DFT results

## corundum-type Mg4Ta2O9 [P-3c1], P-3c1 order with 67% unlike pairs
SevenNet-l3i5 (machine-learned potential) results
energy relative to the P-3c1 order with 50% unlike pairs: 60.34 meV/atom